DFT results

Crystal & Symmetry & Method & Result & lab value \\
\hline
monoclinic Mg-Ag-In-Al compound MgAgInAl & Cm & DFT-PBEsol & crystallographic density D$_x$ 5.501 g/cm^3; mean nearest-neighbor separation 2.758 Å; lattice parameter a 7.745 Å; lattice parameter b 4.488 Å; cell length c 5.409 Å; lattice angle β of the conventional cell 118.4 ° & - \\
tetrarooseveltite (BiAsO$_4$) & - & DFT-HSE06 & crystallographic density D$_x$ 7.628 g/cm^3; mean nearest-neighbor separation 1.816 Å; lattice parameter a 5.092 Å; cell length c 11.69 Å & density = 7.64 g/cm³ (tetrarooseveltite, scheelite type, from X-ray cell), a = 5.09, c = 11.71 Å (H0_4 type) \\
tetragonal lutetium cobalt silicide LuCoSi & P4/nmm & DFT-PBEsol & crystallographic density D$_x$ 9.154 g/cm^3; mean nearest-neighbor separation 2.481 Å; lattice parameter a 3.830 Å; cell length c 6.479 Å; average distance from the Lu site to its 8 nearest neighbors 2.836 Å & - \\
trigonal VTi$_2$SiC$_4$ & P3m1 & DFT-r2SCAN & crystallographic density D$_x$ 3.874 g/cm^3; mean nearest-neighbor separation 1.948 Å; lattice parameter a 3.212 Å; cell length c 10.69 Å; average distance from the V site to its 4 nearest neighbors 1.952 Å & - \\
tetragonal Mg-La-Pd-Al compound MgLaPd$_2$Al & I$\bar{4}$m2 & DFT-r2SCAN & crystallographic density D$_x$ 6.508 g/cm^3; mean nearest-neighbor separation 2.740 Å; lattice parameter a 4.183 Å; cell length c 11.76 Å; average distance from the Al site to its 8 nearest neighbors 2.783 Å & - \\
tetragonal lanthanum scandium sulfide LaScS$_2$ & P4/mmm & DFT-r2SCAN & crystallographic density D$_x$ 4.621 g/cm^3; mean nearest-neighbor separation 2.807 Å; mean nearest-neighbour (NN) distance of scandium for a coordination number of 6 2.814 Å; mean nearest-neighbour (NN) distance of lanthanum for a coordination number of 6 2.814 Å & - \\
LiRb2N & P-4m2 & r²SCAN+D3(BJ) & crystallographic density D$_x$ 2.929 g/cm^3; mean nearest-neighbor separation 2.651 Å; lattice parameter a 3.407 Å; cell length c 9.372 Å; Rb-site bond distance averaged over the first neighbor shell 2.892 Å & - \\
triclinic ZnGa$_2$STe$_3$ & P1 & DFT-r2SCAN & crystallographic density D$_x$ 5.190 g/cm^3; mean nearest-neighbor separation 2.460 Å; lattice parameter a 5.862 Å; lattice parameter b 5.888 Å; cell length c 7.034 Å; mean nearest-neighbour (NN) distance of tellurium for a coordination number of 3 2.640 Å & - \\
trigonal Cs$_6$OS$_2$ & P$\bar{3}$m1 & DFT-r2SCAN & crystallographic density D$_x$ 4.415 g/cm^3; mean nearest-neighbor separation 2.989 Å; lattice parameter a 7.980 Å; cell length c 5.986 Å; mean nearest-neighbour (NN) distance of sulfur for a coordination number of 12 3.844 Å & - \\
trigonal calcium beryllium arsenide CaBe$_5$As$_4$ & P$\bar{3}$m1 & DFT-r2SCAN & crystallographic density D$_x$ 4.071 g/cm^3; mean nearest-neighbor separation 2.379 Å; lattice parameter a 3.760 Å; cell length c 12.82 Å; Be-site bond distance averaged over the first neighbor shell 2.379 Å & - \\
trigonal tin telluride SnTe$_2$ & P$\bar{3}$m1 & r²SCAN+rVV10 & crystallographic density D$_x$ 6.712 g/cm^3; mean nearest-neighbor separation 3.009 Å; lattice parameter a 4.251 Å; cell length c 5.911 Å; average distance from the Sn site to its 6 nearest neighbors 3.009 Å & - \\
Ca2HFCl2 & P-4m2 & DFT-r2SCAN & crystallographic density D$_x$ 2.797 g/cm^3; mean nearest-neighbor separation 2.530 Å; lattice parameter a 3.847 Å; cell length c 6.864 Å; average distance from the Ca site to its 4 nearest neighbors 2.331 Å & - \\
Cs2SnPbSb2 & Pm & DFT-HSE06 & crystallographic density D$_x$ 5.440 g/cm^3; mean nearest-neighbor separation 3.226 Å; mean nearest-neighbour (NN) distance of tin for a coordination number of 3 2.944 Å; mean nearest-neighbour (NN) distance of lead for a coordination number of 3 3.016 Å & - \\
monoclinic cesium aluminum sulfide CsAlS$_2$ & C2/c & DFT-r2SCAN & crystallographic density D$_x$ 2.970 g/cm^3; lattice parameter a 7.541 Å; lattice parameter b 12.40 Å; cell length c 5.790 Å; lattice angle β of the conventional cell 112.2 ° & - \\
BiLi₂Rb & R3m & DFT-PBEsol & crystallographic density D$_x$ 3.847 g/cm^3; mean nearest-neighbor separation 2.953 Å; lattice parameter a 4.882 Å; average distance from the Bi site to its 6 nearest neighbors 2.850 Å & - \\
rhombohedral Zr$_3$S$_3$Se$_2$Te & R3 & r²SCAN+D3(BJ) & crystallographic density D$_x$ 4.786 g/cm^3; mean nearest-neighbor separation 2.627 Å; lattice parameter a 6.515 Å; cell length c 18.56 Å; average distance from the Zr site to its 6 nearest neighbors 2.663 Å & - \\
cubic Ba-Ag compound Ba$_4$Ag & Pm$\bar{3}$m & DFT-r2SCAN & crystallographic density D$_x$ 3.689 g/cm^3; mean nearest-neighbor separation 3.607 Å; lattice parameter a 6.663 Å; average distance from the Ag site to its 6 nearest neighbors 3.331 Å & - \\
rhombohedral barium magnesium telluride BaMgTe$_2$ & R3m & DFT-r2SCAN & crystallographic density D$_x$ 5.064 g/cm^3; mean nearest-neighbor separation 3.148 Å; lattice parameter a 4.499 Å; cell length c 23.39 Å; average distance from the Mg site to its 6 nearest neighbors 3.052 Å & - \\
tetragonal Hf$_4$CN$_3$ & I4/mmm & DFT-r2SCAN & crystallographic density D$_x$ 13.48 g/cm^3; mean nearest-neighbor separation 2.258 Å; lattice parameter a 4.551 Å; cell length c 9.131 Å; average distance from the Hf site to its 6 nearest neighbors 2.278 Å & - \\
CuBS2 & P21 & DFT-PBEsol & crystallographic density D$_x$ 3.792 g/cm^3; mean nearest-neighbor separation 1.922 Å; lattice parameter a 3.911 Å; lattice parameter b 4.635 Å; cell length c 6.691 Å; lattice angle β of the conventional cell 90.64 ° & - \\
tetragonal LaTaN$_2$Te & P4mm & DFT-r2SCAN & crystallographic density D$_x$ 7.587 g/cm^3; mean nearest-neighbor separation 2.268 Å; lattice parameter a 4.007 Å; cell length c 6.483 Å; Te-site bond distance averaged over the first neighbor shell 2.687 Å & - \\
tetragonal Cu-Pt compound CuPt & P4/mmm & DFT-r2SCAN & crystallographic density D$_x$ 15.93 g/cm^3; mean nearest-neighbor separation 2.641 Å; lattice parameter a 2.742 Å; cell length c 3.586 Å; average distance from the Cu site to its 12 nearest neighbors 2.675 Å & CuPt (hongshiite, R-3m): density = 15.75 g/cm³ \\
rhombohedral potassium lithium antimonide KLi$_2$Sb & R$\bar{3}$m & DFT-PBEsol & crystallographic density D$_x$ 2.671 g/cm^3; mean nearest-neighbor separation 2.879 Å; lattice parameter a 4.723 Å; cell length c 16.87 Å; average distance from the Sb site to its 6 nearest neighbors 2.760 Å & - \\
SrCuGe3 & I4mm & DFT-r2SCAN & crystallographic density D$_x$ 6.145 g/cm^3; mean nearest-neighbor separation 2.637 Å; lattice parameter a 4.459 Å; cell length c 10.03 Å; average distance from the Cu site to its 5 nearest neighbors 2.478 Å & - \\